## TlCl in Cmcm, Se substituting for Cl, 1 in 12
LDA results
net spin magnetic moment per cell: 0.999 Bohr magnetons
maximum local spin moment: 0.516 Bohr magnetons

## ScAlN2 in Pna21, neutral N vacancy (site 1 of 2), 32-atom cell
GGA-PBEsol results
net spin magnetic moment per cell: 0.999 Bohr magnetons
maximum local spin moment: 0.101 Bohr magnetons

## ordered Ga₀.₂Al₀.₈As in #8, neutral Alᵢ defect, calculated in a cell of 30 atoms
HSE results
remark: doubtful
net spin magnetic moment per cell: 0.500 Bohr magnetons
maximum local spin moment: 0.018 Bohr magnetons

## GaS, neutral Vac_{Ga} defect in a sheet, calculated in a cell of 36 atoms
GGA-PBE results
net spin magnetic moment per cell: 1 Bohr magnetons
maximum local spin moment: 0.141 Bohr magnetons

## Cu2SO4 in Fddd, neutral S-on-Cu antisite, 28-atom cell
LDA results
net spin magnetic moment per cell: 1 Bohr magnetons
maximum local spin moment: 0.327 Bohr magnetons

## Zn₁₅P₂S₁₃ in #1, dopants close together
r²SCAN results
remark: doubtful
net spin magnetic moment per cell: 0.125 Bohr magnetons
maximum local spin moment: 0.025 Bohr magnetons
pair association energy (negative favors association): -0.584 eV

## In5AlN6 in P3m1, S substituting for N (site 4 of 6), 1 in 24
GGA-PBE results
remark: doubtful
net spin magnetic moment per cell: 0.466 Bohr magnetons
maximum local spin moment: 0.015 Bohr magnetons

## ScAl₅N₆ in #8, C_{N} defect (site 5 of 6), substituted fraction x = 1/18
GGA-PBEsol results
net spin magnetic moment per cell: 0.999 Bohr magnetons
maximum local spin moment: 0.254 Bohr magnetons

## Na₂PtH₆ in #225, Pb_{Na} defect, substituted fraction x = 1/8
GGA-PBEsol results
remark: doubtful
net spin magnetic moment per cell: 0.333 Bohr magnetons
maximum local spin moment: 0.014 Bohr magnetons

## BaAl2TiO6 in R-3, Ge substituting for Al, 1 in 8
PW91 results
net spin magnetic moment per cell: 1 Bohr magnetons
maximum local spin moment: 0.265 Bohr magnetons

## ordered Ge₀.₂₅Si₀.₇₅O₂ in #81, N_{O} defect (next to 2 Si), substituted fraction x = 1/16
LDA results
net spin magnetic moment per cell: 1 Bohr magnetons
maximum local spin moment: 0.291 Bohr magnetons

## MgZnGeO₄ in #74, neutral Vac_{Ge} defect, calculated in a cell of 28 atoms
GGA-PBEsol results
net spin magnetic moment per cell: 3.998 Bohr magnetons
maximum local spin moment: 0.384 Bohr magnetons

## Ti5SiN8 in I-4, neutral H interstitial, 28-atom cell
r²SCAN results
remark: doubtful
net spin magnetic moment per cell: 0.408 Bohr magnetons
maximum local spin moment: 0.067 Bohr magnetons

## CrAlO₂Cl₂ in #25, Mn_{Cr} defect, substituted fraction x = 1/4
rev-vdW-DF2 results
net spin magnetic moment per cell: 13 Bohr magnetons
maximum local spin moment: 3.748 Bohr magnetons

## cubic BAs in F-43m, Sn substituting for As, 1 in 27
r²SCAN results
remark: doubtful
net spin magnetic moment per cell: 0.424 Bohr magnetons
maximum local spin moment: 0.042 Bohr magnetons

## Cu₂ZnSnS₄ in #121, neutral Zn_{Sn} defect, calculated in a cell of 32 atoms
PBE+D3(BJ) results
remark: doubtful: the moment doesn't fit the electron count, so bands are partly filled on this k-mesh
net spin magnetic moment per cell: 0.735 Bohr magnetons
maximum local spin moment: 0.052 Bohr magnetons

## LiRuF₆ in #148, Ir_{Ru} defect, substituted fraction x = 1/4
PBE+U results
remark: doubtful
net spin magnetic moment per cell: 7 Bohr magnetons
maximum local spin moment: 2.105 Bohr magnetons

## ordered WS₀.₅Se₁.₅ in #156, neutral Vac_{W} defect (next to 3 S and 3 Se), calculated in a cell of 24 atoms
r²SCAN results
remark: doubtful: the moment doesn't fit the electron count, so bands are partly filled on this k-mesh
net spin magnetic moment per cell: 1.089 Bohr magnetons
maximum local spin moment: 0.174 Bohr magnetons

## HfTiO4 in C2/m, neutral H interstitial, 36-atom cell
GGA-PBEsol results
net spin magnetic moment per cell: 1 Bohr magnetons
maximum local spin moment: 0.355 Bohr magnetons

## ordered AlP₀.₃₇₅As₀.₆₂₅ in #160, neutral Vac_{Al} defect (site 3 of 8), calculated in a cell of 48 atoms
GGA-PBE results
remark: doubtful: the moment doesn't fit the electron count, so bands are partly filled on this k-mesh
net spin magnetic moment per cell: 1.676 Bohr magnetons
maximum local spin moment: 0.398 Bohr magnetons

## InAl₂N₃ in #186, neutral Vac_{Al} defect (site 1 of 2), calculated in a cell of 36 atoms
GGA-PBE results
remark: doubtful: the moment doesn't fit the electron count, so bands are partly filled on this k-mesh
net spin magnetic moment per cell: 2.838 Bohr magnetons
maximum local spin moment: 0.581 Bohr magnetons

## InGa₅As₆ in #6, Sn_{As} defect (site 3 of 6), 8.33% Sn doping
LDA results
remark: doubtful
net spin magnetic moment per cell: 0.002 Bohr magnetons
maximum local spin moment: 0.000 Bohr magnetons

## Na₅CoSO₂ in #123, neutral Vac_{O} defect, calculated in a cell of 36 atoms
GGA-PBE results
net spin magnetic moment per cell: 8.002 Bohr magnetons
maximum local spin moment: 1.912 Bohr magnetons

## MoCoSi in #216, neutral Hᵢ defect, calculated in a cell of 24 atoms
GGA-PBEsol results
net spin magnetic moment per cell: 3.554 Bohr magnetons
maximum local spin moment: 0.618 Bohr magnetons

## Al₃AsSb₂ in #8, neutral Al_{Sb} defect, biaxially strained by -1% in the (001) plane, cell of 30 atoms
HSE results
remark: doubtful
net spin magnetic moment per cell: 0.000 Bohr magnetons

## ordered Ba₀.₅Sr₀.₅Zr₀.₅Ti₀.₅O₃ in #216, neutral Oᵢ defect, calculated in a cell of 30 atoms
GGA-PBEsol results
net spin magnetic moment per cell: 1.998 Bohr magnetons
maximum local spin moment: 1.003 Bohr magnetons

## Hg2Zn3S2Te3 in Cm, Al substituting for Zn (site 1 of 3), 1 in 9
HSE06+D3(BJ) results
remark: doubtful
net spin magnetic moment per cell: 0.000 Bohr magnetons
maximum local spin moment: 0.000 Bohr magnetons